Computed values

At the RPBE + defect scattering theory level, MoSi2 (I4/mmm) (remark: not checked against measurements; this defect holds the excess only below a site fraction of about 4e-07 at 400 °C; only the initial slope, as a whole at.% may add far less; may not be converged with the cell's size) shows a residual resistivity per at.% excess Mo in the dilute limit, with Si vacancies as the compensating defect of 579 μΩ cm.